Simulation summary

With r2SCAN+rVV10, we obtain for substitutional vanadium on the Ti site in monoclinic Ti2MnSe6 (titanium manganese selenide) (C2/m) (site fraction 1/6) a DOS within ~0.4 eV of E_F of 0.289 states/eV per atom, a spin polarisation of the electronic states near the Fermi level of 49.37 %, a net spin magnetic moment per cell of 10.37 Bohr magnetons and a maximum spin magnetic moment on a single atom of 3.307 Bohr magnetons.
Calculations on substitutional Ge on the Si site in hexagonal SrCu3Si2 (strontium copper silicide) (P63/mmc) (site fraction 1/12) with HISS yield a DOS within ~0.4 eV of E_F of 0.326 states/eV per atom.
Calculations on orthorhombic intermetallic ZrCuSn (Pnma) with optB86b-vdW yield a DOS within ~0.4 eV of E_F of 0.469 states/eV per atom.
With r2SCAN+SOC, we obtain for substitutional Sb on the Nb site in tetragonal NbZr5CN5 (P4/mmm) (site fraction 1/4) a DOS within ~0.4 eV of E_F of 0.278 states/eV per atom.
Calculations on tetragonal Hf2PdGe2 (hafnium palladium germanide) (P4/mbm) with r2SCAN yield a DOS within ~0.4 eV of E_F of 0.360 states/eV per atom.
With PBEsol, we obtain for substitutional Cd on the Al site (next to 6 Pt and 6 W) in tetragonal intermetallic WPtAl (I-4m2) (site fraction 1/8) a DOS within ~0.4 eV of E_F of 0.507 states/eV per atom.
With r2SCAN, we obtain for a neutral Ge vacancy (next to 3 Ge, 5 Mo and 2 Si) in Mo3Ge4Si2 (C2/m) (27-atom cell) a DOS within ~0.4 eV of E_F of 0.394 states/eV per atom.
With rVV10, we obtain for substitutional Hf on the Ti site in monoclinic TiNi2Te3 (titanium nickel telluride) (P21/m) (site fraction 1/4) a DOS within ~0.4 eV of E_F of 0.848 states/eV per atom.
With PBEsol, we obtain for a neutral Al-on-Ge antisite in Pd7AlGe2 (I4/mmm) (30-atom cell) a DOS within ~0.4 eV of E_F of 0.284 states/eV per atom.
Calculations on rhombohedral intermetallic Zn13Al2 (R-3m) with r2SCAN yield a DOS within ~0.4 eV of E_F of 0.281 states/eV per atom.
With r2SCAN, we obtain for a neutral vacant Ag site in tetragonal intermetallic La2AgAl7 (P4mm) (40-atom host supercell) a DOS within ~0.4 eV of E_F of 0.336 states/eV per atom.
Calculations on tetragonal cupric oxide (P42/mmc) with BEEF-vdW yield a DOS within ~0.4 eV of E_F of 0.578 states/eV per atom.
With HSE12s, we obtain for monoclinic intermetallic LaPd4Zn8 (C2/m) a DOS within ~0.4 eV of E_F of 0.399 states/eV per atom.
Calculations on Zr substituting for Hf in HfTiMoSi6 (P2) (1 in 4) with HSE06 yield a DOS within ~0.4 eV of E_F of 0.221 states/eV per atom.
With r2SCAN, we obtain for Sr3NbFe2O9 (P-3m1) a DOS within ~0.4 eV of E_F of 0.175 states/eV per atom, a spin polarisation of the electronic states near the Fermi level of 6.81 % and a maximum spin magnetic moment on a single atom of 3.678 Bohr magnetons.
Calculations on a neutral vacant Te site (site 2 of 2) in monoclinic Ag5BiTe6 (silver bismuth telluride) (C2/m) (36-atom host supercell) with r2SCAN (remark: doubtful: the cells may differ in a second way, such as a distortion that only some of them made, so their differences needn't come from the stated change) yield a DOS within ~0.4 eV of E_F of 0.471 states/eV per atom.
Calculations on substitutional Te on the S site in Nb2SC MAX phase (site fraction 1/8) with r2SCAN yield a DOS within ~0.4 eV of E_F of 0.431 states/eV per atom.
Calculations on TaCu3 (P4/mmm) with AM05 yield a DOS within ~0.4 eV of E_F of 0.606 states/eV per atom.
With PBEsol, we obtain for hexagonal intermetallic Cu6AlSn (P-6m2) a DOS within ~0.4 eV of E_F of 0.293 states/eV per atom.
With LDA, we obtain for Zr15TiCo8 (Imm2) a DOS within ~0.4 eV of E_F of 1.166 states/eV per atom.
With r2SCAN, we obtain for a neutral Nb-on-vanadium antisite in tetragonal intermetallic NbV2Ga2 (P4/mbm) (30-atom host supercell) a DOS within ~0.4 eV of E_F of 0.535 states/eV per atom.
With HSE06, we obtain for substitutional Al on the Si site in tetragonal Hf3Si2 (hafnium silicide) (P4/mbm) (site fraction 1/12) a DOS within ~0.4 eV of E_F of 0.524 states/eV per atom.
With HISS, we obtain for orthorhombic V12Al3Ge (vanadium aluminum germanide) (Pmmm) a DOS within ~0.4 eV of E_F of 0.842 states/eV per atom.
With LDA, we obtain for hexagonal intermetallic LaNi2Al3 (P6/mmm) a DOS within ~0.4 eV of E_F of 0.634 states/eV per atom.
Calculations on N substituting for C (site 5 of 5) in WTi2Si2C5 (R3m) (20% N) with PBEsol yield a DOS within ~0.4 eV of E_F of 0.251 states/eV per atom.
Calculations on substitutional Cu on the Cr site in tetragonal CaCrNiAs2 (calcium chromium nickel arsenide) (I-4m2) (site fraction 1/5) with PBEsol yield a DOS within ~0.4 eV of E_F of 0.584 states/eV per atom, a spin polarisation of the electronic states near the Fermi level of 10.10 %, a net spin magnetic moment per cell of 5.021 Bohr magnetons and a maximum spin magnetic moment on a single atom of 1.461 Bohr magnetons.
Calculations on substitutional Sc on the Hf site (site 4 of 4) in monoclinic ordered Hf0.875Ti0.125C (C2/m) (7.14% Sc-doped) with HSE06 yield a DOS within ~0.4 eV of E_F of 0.124 states/eV per atom.
Calculations on monoclinic intermetallic Nb3Cr (C2/m) with HSE06 yield a DOS within ~0.4 eV of E_F of 0.685 states/eV per atom.
Calculations on a neutral Cr vacancy in Cr2Ru (Fd-3m) (24-atom cell) with vdW-DF-C09 yield a DOS within ~0.4 eV of E_F of 0.957 states/eV per atom.
Calculations on monoclinic intermetallic Sc2Pt4Zn3 (C2/m) with r2SCAN yield a DOS within ~0.4 eV of E_F of 0.315 states/eV per atom.
Calculations on a neutral vacant C site in hexagonal Ta5CN4 (P-6m2) (40-atom host supercell) with r2SCAN-L yield a DOS within ~0.4 eV of E_F of 0.246 states/eV per atom.
With HSE06, we obtain for Ag3AsSe4 (P-43m) a DOS within ~0.4 eV of E_F of 0.272 states/eV per atom.